Calculated properties

## hexagonal V4AuAlB2 (P-6m2), in the V4AuAlC2 lattice
OFR2 results
density of states within about 0.2 eV of the Fermi level: 0.429 states/eV per atom

## cubic MgIn3 (Pm-3m)
hybrid DFT (HSE06) results
density of states within about 0.2 eV of the Fermi level: 0.331 states/eV per atom

## 1T-TiS2, uniaxial strain ε = -2% along [0001]
GFN1-xTB (tight binding) results
remark: doubtful: it relaxed to a cell whose proportions differ from the given one's by over 8%
density of states within about 0.2 eV of the Fermi level: 1.742 states/eV per atom
mean Fermi velocity: 0.521 10⁵ m/s
energy relative to the unstrained cell: 2.023 meV/atom
uniaxial stress, positive in tension: -1.439 GPa

## rhombohedral PdCu (R-3m)
hybrid DFT (HSE06) results
density of states within about 0.2 eV of the Fermi level: 0.289 states/eV per atom
mean Fermi velocity: 10.26 10⁵ m/s

## rhombohedral W3VCrN5 (R3m)
DFT (r2SCAN) results
remark: not the ground state
density of states within about 0.2 eV of the Fermi level: 0.506 states/eV per atom
spin polarisation near the Fermi level: 41.71 %
largest spin moment on one atom: 2.567 μB

## rhombohedral Co2In2Cu (R3m), in the Co2Ag2Cu lattice
DFT (r2SCAN) results
remark: doubtful: the cell isn't fully relaxed
density of states within about 0.2 eV of the Fermi level: 0.426 states/eV per atom
spin polarisation near the Fermi level: -35.61 %
largest spin moment on one atom: 1.756 μB

## tetragonal Mo5Ni4 (I4/mmm), +2% [110] uniaxial strain, lateral dimensions fixed
DFT (r2SCAN) results
density of states within about 0.2 eV of the Fermi level: 0.916 states/eV per atom
energy relative to the unstrained cell: 5.054 meV/atom
uniaxial stress, positive in tension: 6.209 GPa

## tetragonal Ni2CuSn (P4/mmm), in the Pd2CuSn lattice
hybrid DFT (HSE06) results
density of states within about 0.2 eV of the Fermi level: 0.420 states/eV per atom
spin polarisation near the Fermi level: -33.63 %
largest spin moment on one atom: 0.616 μB

## Al3Y3AgCuHg (P-6)
WC results
density of states within about 0.2 eV of the Fermi level: 0.493 states/eV per atom

## BaRu2GeP (I4mm)
rSCAN results
density of states within about 0.2 eV of the Fermi level: 0.430 states/eV per atom

## cubic Rb3CrTe4 (I-43m), biaxially strained by -0.5% in the (001) plane
DFT (r2SCAN) results
density of states within about 0.2 eV of the Fermi level: 0.642 states/eV per atom
spin polarisation near the Fermi level: 98.18 %
largest spin moment on one atom: 2.392 μB
energy relative to the unstrained cell: 0.155 meV/atom
mean in-plane stress, positive in tension: -0.131 GPa

## tetragonal FePt3Zn2 (P4/mmm)
HSE12s results
density of states within about 0.2 eV of the Fermi level: 0.289 states/eV per atom
spin polarisation near the Fermi level: -23.34 %
largest spin moment on one atom: 3.941 μB

## Ga3BN3Sb (Cm), at 9 GPa
MS2 results
density of states within about 0.2 eV of the Fermi level: 0.217 states/eV per atom

## NaCl-type HgS
hybrid DFT (HSE06) results
density of states within about 0.2 eV of the Fermi level: 0.351 states/eV per atom
mean Fermi velocity: 4.883 10⁵ m/s

## tetragonal NbRu2Al (P4/mmm), biaxially strained by -1% in the (100) plane
DFT-PBEsol results
density of states within about 0.2 eV of the Fermi level: 0.313 states/eV per atom
mean Fermi velocity: 4.447 10⁵ m/s
energy relative to the unstrained cell: 4.320 meV/atom
mean in-plane stress, positive in tension: -4.505 GPa

## trigonal MgLaNi2Al2 (P-3m1)
DFT (r2SCAN) results
density of states within about 0.2 eV of the Fermi level: 0.610 states/eV per atom